PBEsol gives Mn substituting for Al at the Σ5 (210)[001] symmetric tilt grain boundary in CsCl-type RuAl (0.84 solute atoms per nm²) (remark: not checked against measurements) a segregation energy from the same sort of site in bulk RuAl (negative if bound) (most stable site) of 0.00 eV.